Relaxed structures from a DFT study of Be on In's site at the In core of the Lomer edge dislocation in InP (F-43m)

They can include metastable forms and reference structures, such as a clean host or a free molecule. Learned potentials proposed many of the starting structures, and made any amorphous part.

The defect in the dipole's cell (BeIn279P280, charge -1), relaxed in r2SCAN:
560
Lattice="20.6708 -20.9767 -2.0937 20.6722 20.9767 2.0832 0 0 16.707" pbc="T T T"
P 11.021 -5.339 -0.257
In 9.656 -1.298 -0.068
In 12.389 -1.299 -0.068
In 20.702 -18.764 -0.006
P 22.862 -17.266 -0.006
P 18.728 -17.208 -0.005
In 21.259 -12.775 -0.005
In 25.394 -12.81 -0.006
In 17.198 -12.634 -0.003
In 13.128 -12.435 -0.004
P 27.554 -11.354 -0.007
P 23.347 -11.266 -0.006
P 19.283 -11.202 -0.004
P 11.022 -11.085 -0.003
P 15.226 -11.084 -0.005
In 9.033 -6.823 -0.043
In 13.01 -6.822 -0.045
In 17.173 -6.827 -0.007
In 21.191 -6.737 -0.007
In 25.352 -6.737 -0.007
In 29.581 -6.655 -0.007
In 33.806 -6.655 -0.008
P 6.939 -5.434 -0.012
P 15.105 -5.434 -0.014
P 19.117 -5.226 -0.008
P 23.233 -5.226 -0.006
P 27.414 -5.177 -0.007
P 35.974 -5.177 -0.009
P 31.694 -5.063 -0.007
In 5.734 -0.854 -0.001
In 16.309 -0.853 -0.005
In 1.573 -0.77 -0.001
In 20.471 -0.77 -0.006
In 24.684 -0.735 -0.006
In 38.703 -0.735 -0.01
In 28.968 -0.645 -0.007
In 34.421 -0.645 -0.009
P 8.946 -8.265 2.046
P 13.098 -8.264 2.044
In 11.022 -4.144 1.97
P 20.23 -20.209 2.084
In 23.123 -15.791 2.082
In 18.998 -15.738 2.084
P 21.111 -14.253 2.083
P 25.284 -14.324 2.08
P 17.115 -14.072 2.086
In 19.288 -9.752 2.083
In 23.359 -9.762 2.082
In 27.546 -9.804 2.082
In 11.022 -9.664 2.078
In 15.185 -9.651 2.066
P 17.268 -8.25 2.082
P 25.45 -8.259 2.082
P 21.311 -8.22 2.081
P 29.621 -8.211 2.081
In 7.074 -4.026 2.075
In 14.971 -4.026 2.074
In 18.891 -3.765 2.082
In 23.013 -3.739 2.083
In 27.262 -3.663 2.082
In 36.126 -3.663 2.08
In 31.694 -3.51 2.081
P 9.073 -2.58 2.07
P 12.971 -2.581 2.071
P 5.26 -2.286 2.087
P 16.784 -2.285 2.083
P 20.88 -2.223 2.084
P 25.047 -2.208 2.083
P 38.341 -2.208 2.079
P 29.365 -2.115 2.082
P 34.023 -2.115 2.08
In 8.511 1.968 2.07
In 13.532 1.968 2.068
In 4.214 2.171 2.086
In 17.831 2.171 2.082
In 22.014 2.212 2.083
In 26.105 2.254 2.083
In 37.283 2.254 2.079
In 29.92 2.763 2.081
In 33.471 2.765 2.08
P 11.023 3.189 2.081
P 6.468 3.589 2.08
P 15.576 3.588 2.078
P 19.854 3.711 2.083
P 23.988 3.768 2.083
P 27.812 4.074 2.082
P 35.579 4.076 2.08
P 31.695 4.478 2.081
In 8.944 8 2.086
In 13.101 7.999 2.085
In 17.322 8.166 2.085
In 21.458 8.2 2.084
In 25.518 8.341 2.084
In 29.589 8.541 2.081
P 11.023 9.6 2.086
P 15.162 9.622 2.085
P 19.37 9.71 2.084
P 23.434 9.773 2.083
P 27.49 9.892 2.081
In 25.543 14.149 2.08
In 17.364 14.239 2.085
In 21.525 14.238 2.082
P 23.599 15.75 2.08
P 19.483 15.751 2.083
P 11.022 -5.495 4.13
In 20.7 -18.762 4.173
P 22.86 -17.265 4.171
P 18.726 -17.205 4.174
In 21.257 -12.775 4.171
In 25.396 -12.815 4.17
In 17.19 -12.624 4.168
In 13.128 -12.43 4.17
P 27.554 -11.356 4.17
P 23.348 -11.269 4.17
P 19.281 -11.201 4.172
P 11.022 -11.075 4.167
P 15.219 -11.066 4.159
In 8.968 -6.9 4.164
In 13.076 -6.9 4.162
In 17.183 -6.831 4.171
In 21.197 -6.741 4.171
In 25.356 -6.739 4.17
In 29.582 -6.656 4.169
In 33.805 -6.656 4.169
P 6.934 -5.435 4.173
P 15.11 -5.434 4.171
P 19.126 -5.229 4.171
P 23.237 -5.227 4.171
P 27.416 -5.178 4.17
P 35.972 -5.178 4.168
P 31.694 -5.063 4.169
In 9.654 -1.249 4.161
In 12.39 -1.249 4.161
In 5.729 -0.857 4.174
In 16.314 -0.857 4.17
In 1.569 -0.769 4.177
In 20.475 -0.768 4.172
In 24.686 -0.734 4.171
In 38.702 -0.735 4.168
In 28.969 -0.644 4.17
In 34.42 -0.644 4.169
P 7.94 0.603 4.173
P 14.103 0.603 4.171
P 3.756 0.729 4.176
P 18.288 0.73 4.172
P 22.486 0.768 4.172
P 26.701 0.83 4.172
P 36.687 0.83 4.168
P 30.579 1.38 4.17
P 32.813 1.381 4.17
In 11.023 4.784 4.17
In 6.656 5.083 4.17
In 15.389 5.083 4.168
In 19.593 5.186 4.172
In 23.719 5.238 4.172
In 27.701 5.513 4.17
In 35.689 5.515 4.168
In 31.695 5.835 4.17
P 8.921 6.431 4.173
P 13.124 6.431 4.172
P 17.432 6.652 4.171
P 21.605 6.723 4.172
P 25.602 6.902 4.172
P 29.59 7.144 4.17
P 33.799 7.145 4.168
In 11.023 11.162 4.175
In 15.17 11.173 4.174
In 19.358 11.214 4.173
In 23.429 11.223 4.17
In 27.531 11.325 4.152
P 17.266 12.717 4.173
P 25.448 12.725 4.168
P 13.095 12.765 4.174
P 21.406 12.756 4.17
In 19.704 17.237 4.172
In 23.825 17.211 4.17
P 21.836 18.753 4.172
P 27.498 9.91 6.246
P 20.23 -20.211 6.261
In 23.121 -15.79 6.26
In 18.991 -15.731 6.261
P 21.11 -14.252 6.26
P 25.283 -14.323 6.261
P 17.109 -14.061 6.261
In 19.292 -9.753 6.261
In 23.361 -9.764 6.258
In 27.547 -9.804 6.258
In 11.022 -9.677 6.263
In 15.204 -9.675 6.261
P 8.931 -8.298 6.264
P 13.113 -8.297 6.262
P 17.271 -8.252 6.261
P 25.452 -8.26 6.258
P 21.314 -8.221 6.259
P 29.622 -8.212 6.258
In 11.022 -4.131 6.263
In 7.067 -4.024 6.264
In 14.977 -4.024 6.262
In 18.894 -3.766 6.26
In 23.014 -3.74 6.259
In 27.262 -3.663 6.258
In 36.126 -3.664 6.256
In 31.694 -3.511 6.257
P 9.07 -2.58 6.262
P 12.974 -2.58 6.262
P 5.257 -2.284 6.265
P 16.787 -2.283 6.261
P 20.882 -2.223 6.26
P 25.047 -2.208 6.259
P 38.34 -2.209 6.256
P 29.365 -2.116 6.258
P 34.023 -2.116 6.257
In 8.505 1.988 6.264
In 13.539 1.989 6.262
In 4.211 2.172 6.265
In 17.833 2.172 6.261
In 22.016 2.215 6.261
In 26.107 2.255 6.26
In 37.282 2.255 6.256
In 29.92 2.764 6.259
In 33.471 2.766 6.258
P 11.023 3.195 6.263
P 6.46 3.599 6.264
P 15.585 3.599 6.262
P 19.856 3.712 6.261
P 23.99 3.771 6.262
P 27.813 4.077 6.26
P 35.578 4.079 6.258
P 31.695 4.48 6.259
In 8.944 7.996 6.263
In 13.102 7.996 6.262
In 17.32 8.161 6.261
In 21.46 8.201 6.26
In 25.527 8.351 6.255
In 29.589 8.546 6.255
P 11.023 9.597 6.263
P 15.162 9.62 6.261
P 19.369 9.707 6.26
P 23.436 9.775 6.259
In 25.533 14.145 6.257
In 17.361 14.238 6.261
In 21.519 14.234 6.26
P 19.479 15.749 6.26
P 23.591 15.747 6.259
In 20.701 -18.763 8.348
P 22.861 -17.266 8.348
P 18.727 -17.206 8.347
In 21.257 -12.775 8.349
In 25.393 -12.81 8.347
P 27.554 -11.354 8.347
P 23.345 -11.266 8.348
P 19.28 -11.2 8.35
In 21.197 -6.742 8.349
In 25.355 -6.739 8.347
In 29.582 -6.656 8.346
In 33.805 -6.656 8.345
P 19.126 -5.229 8.349
P 23.237 -5.227 8.348
P 27.416 -5.178 8.347
P 35.972 -5.178 8.345
P 31.694 -5.063 8.346
In 20.474 -0.769 8.349
In 24.686 -0.735 8.348
In 38.701 -0.735 8.344
In 28.969 -0.645 8.347
In 34.42 -0.645 8.345
P 18.288 0.729 8.349
P 22.486 0.766 8.348
P 26.701 0.829 8.348
P 36.687 0.829 8.344
P 30.579 1.378 8.346
P 32.813 1.38 8.345
In 19.595 5.187 8.35
In 23.725 5.245 8.349
In 27.703 5.518 8.347
In 35.687 5.52 8.345
In 31.695 5.841 8.346
P 21.607 6.724 8.349
P 25.608 6.914 8.348
P 29.591 7.152 8.347
P 33.798 7.153 8.345
In 15.169 11.172 8.35
In 19.355 11.212 8.348
In 23.425 11.223 8.348
In 27.513 11.301 8.347
P 17.265 12.716 8.35
P 25.445 12.724 8.347
P 21.402 12.754 8.348
In 19.702 17.236 8.349
In 23.822 17.209 8.348
P 21.835 18.754 8.348
In 17.19 -12.624 8.354
In 13.128 -12.43 8.353
P 11.022 -11.075 8.358
P 15.218 -11.066 8.363
In 8.969 -6.9 8.364
In 13.075 -6.899 8.362
In 17.183 -6.831 8.351
P 11.022 -5.494 8.396
P 6.934 -5.435 8.355
P 15.11 -5.434 8.353
In 9.654 -1.251 8.364
In 12.39 -1.25 8.364
In 5.729 -0.857 8.355
In 16.314 -0.857 8.352
In 1.57 -0.769 8.354
P 7.941 0.602 8.355
P 14.103 0.603 8.353
P 3.756 0.729 8.354
In 11.023 4.784 8.355
In 6.655 5.084 8.358
In 15.389 5.084 8.355
P 8.921 6.431 8.353
P 13.124 6.431 8.352
P 17.433 6.653 8.352
In 11.023 11.161 8.351
P 13.095 12.765 8.35
P 20.231 -20.211 10.437
In 23.122 -15.79 10.436
In 18.997 -15.738 10.436
P 21.111 -14.252 10.437
P 25.281 -14.319 10.435
P 17.115 -14.072 10.437
In 19.288 -9.752 10.438
In 23.358 -9.761 10.437
In 27.546 -9.803 10.435
In 11.022 -9.664 10.447
P 17.268 -8.251 10.44
P 25.45 -8.259 10.436
P 21.31 -8.219 10.439
P 29.621 -8.21 10.435
In 18.891 -3.765 10.439
In 23.013 -3.74 10.436
In 27.262 -3.663 10.435
In 36.126 -3.663 10.433
In 31.694 -3.511 10.434
P 5.26 -2.286 10.442
P 16.784 -2.285 10.439
P 20.88 -2.223 10.437
P 25.047 -2.208 10.436
P 38.341 -2.209 10.432
P 29.365 -2.116 10.435
P 34.023 -2.116 10.433
In 4.214 2.171 10.444
In 17.831 2.172 10.439
In 22.015 2.214 10.436
In 26.106 2.255 10.436
In 37.282 2.255 10.432
In 29.92 2.764 10.434
In 33.471 2.766 10.433
P 11.023 3.189 10.444
P 6.468 3.589 10.447
P 15.577 3.589 10.445
P 19.854 3.711 10.438
P 23.989 3.77 10.435
P 27.813 4.076 10.434
P 35.578 4.078 10.432
P 31.695 4.479 10.432
In 8.944 8 10.44
In 13.102 8 10.439
In 17.323 8.166 10.438
In 21.46 8.201 10.437
In 25.527 8.351 10.441
In 29.589 8.546 10.438
P 11.023 9.599 10.44
P 15.163 9.622 10.439
P 19.371 9.71 10.438
P 23.437 9.775 10.437
P 27.498 9.909 10.449
In 25.533 14.145 10.437
In 17.361 14.237 10.438
In 21.519 14.234 10.438
P 19.479 15.749 10.438
P 23.591 15.747 10.437
In 15.185 -9.651 10.456
P 8.946 -8.265 10.481
P 13.098 -8.264 10.479
In 7.074 -4.026 10.453
In 14.97 -4.026 10.451
P 9.073 -2.581 10.456
P 12.971 -2.581 10.456
In 8.511 1.968 10.457
In 13.533 1.969 10.455
In 11.022 -4.145 10.557
In 20.702 -18.764 12.525
P 22.861 -17.265 12.525
P 18.728 -17.208 12.525
In 21.259 -12.775 12.525
In 25.394 -12.81 12.524
In 17.198 -12.634 12.525
In 13.128 -12.435 12.528
P 27.554 -11.354 12.524
P 23.347 -11.266 12.525
P 19.283 -11.202 12.526
P 11.022 -11.085 12.529
P 15.226 -11.083 12.528
In 17.173 -6.828 12.529
In 21.191 -6.737 12.527
In 25.352 -6.737 12.525
In 29.581 -6.654 12.523
In 33.806 -6.655 12.523
P 6.939 -5.435 12.54
P 15.105 -5.434 12.538
P 19.117 -5.226 12.529
P 23.233 -5.226 12.526
P 27.414 -5.177 12.524
P 35.974 -5.178 12.522
P 31.694 -5.063 12.523
In 5.734 -0.855 12.53
In 16.31 -0.854 12.527
In 1.572 -0.77 12.531
In 20.472 -0.769 12.526
In 24.685 -0.735 12.524
In 38.703 -0.735 12.521
In 28.969 -0.645 12.523
In 34.42 -0.645 12.522
P 7.953 0.574 12.547
P 14.09 0.575 12.544
P 3.757 0.727 12.531
P 18.287 0.728 12.526
P 22.484 0.766 12.525
P 26.7 0.829 12.524
P 36.688 0.829 12.52
P 30.579 1.379 12.522
P 32.813 1.381 12.521
In 11.023 4.788 12.529
In 6.653 5.091 12.529
In 15.392 5.091 12.526
In 19.594 5.187 12.526
In 23.72 5.238 12.524
In 27.701 5.513 12.523
In 35.689 5.515 12.521
In 31.695 5.835 12.522
P 8.921 6.434 12.529
P 13.124 6.434 12.528
P 17.435 6.657 12.526
P 21.606 6.724 12.525
P 25.603 6.903 12.523
P 29.59 7.144 12.523
P 33.799 7.145 12.522
In 11.023 11.163 12.528
In 15.171 11.174 12.527
In 19.359 11.215 12.527
In 23.429 11.223 12.525
In 27.532 11.325 12.542
P 17.267 12.717 12.527
P 25.448 12.725 12.526
P 13.095 12.766 12.528
P 21.406 12.756 12.528
In 19.704 17.236 12.526
In 23.826 17.21 12.527
P 21.836 18.753 12.525
In 9.033 -6.824 12.571
In 13.011 -6.823 12.569
In 9.655 -1.296 12.592
In 12.389 -1.296 12.592
P 11.022 -5.341 12.783
P 20.232 -20.212 14.613
In 23.122 -15.79 14.613
In 18.997 -15.738 14.614
P 21.111 -14.252 14.614
P 25.281 -14.319 14.613
P 17.115 -14.072 14.615
In 19.29 -9.753 14.615
In 23.36 -9.761 14.613
In 27.546 -9.803 14.612
In 11.022 -9.669 14.616
In 15.201 -9.671 14.615
P 8.928 -8.301 14.617
P 13.116 -8.301 14.616
P 17.272 -8.253 14.615
P 25.451 -8.259 14.612
P 21.312 -8.22 14.614
P 29.621 -8.21 14.612
Be 11.023 -4.106 14.616
In 7.168 -3.997 14.617
In 14.877 -3.997 14.616
In 18.848 -3.761 14.614
In 22.996 -3.737 14.613
In 27.256 -3.662 14.612
In 36.132 -3.663 14.61
In 31.694 -3.511 14.611
P 9.316 -2.805 14.615
P 12.73 -2.804 14.615
P 5.318 -2.292 14.618
P 16.726 -2.291 14.615
P 20.852 -2.229 14.613
P 25.036 -2.21 14.613
P 38.351 -2.21 14.609
P 29.362 -2.117 14.612
P 34.026 -2.116 14.61
In 8.501 1.988 14.618
In 13.543 1.989 14.616
In 4.213 2.172 14.618
In 17.832 2.172 14.614
In 22.014 2.213 14.613
In 26.105 2.254 14.612
In 37.283 2.254 14.609
In 29.92 2.763 14.611
In 33.471 2.765 14.61
P 11.023 3.196 14.616
P 6.459 3.601 14.618
P 15.585 3.601 14.615
P 19.855 3.712 14.614
P 23.988 3.769 14.613
P 27.812 4.074 14.612
P 35.579 4.077 14.61
P 31.695 4.477 14.61
In 8.944 8 14.617
In 13.102 8 14.616
In 17.322 8.166 14.615
In 21.458 8.201 14.614
In 25.519 8.341 14.611
In 29.589 8.541 14.612
P 11.023 9.6 14.616
P 15.162 9.623 14.616
P 19.37 9.71 14.615
P 23.434 9.774 14.613
P 27.49 9.892 14.614
In 25.543 14.148 14.615
In 17.364 14.239 14.616
In 21.526 14.238 14.616
P 23.599 15.75 14.616
P 19.484 15.75 14.615
P 7.955 0.573 16.688
P 14.089 0.573 16.686
P 3.757 0.727 16.706
P 18.287 0.728 16.701
P 22.483 0.765 16.701
P 26.7 0.829 16.701
P 36.689 0.829 16.697
P 30.579 1.378 16.7
P 32.813 1.38 16.699
In 11.023 4.788 16.703
In 6.653 5.091 16.706
In 15.392 5.091 16.704
In 19.594 5.187 16.702
In 23.719 5.238 16.702
In 27.7 5.513 16.7
In 35.69 5.515 16.698
In 31.695 5.835 16.699
P 8.921 6.434 16.705
P 13.124 6.434 16.704
P 17.435 6.657 16.704
P 21.606 6.723 16.702
P 25.602 6.903 16.701
P 29.59 7.142 16.7
P 33.799 7.143 16.699
In 11.023 11.163 16.705
In 15.17 11.174 16.704
In 19.357 11.214 16.703
In 23.426 11.223 16.702
In 27.515 11.304 16.701
P 17.266 12.717 16.704
P 25.444 12.722 16.701
P 13.095 12.766 16.704
P 21.404 12.756 16.702
In 19.72 17.239 16.703
In 23.868 17.215 16.702
P 21.864 18.747 16.702
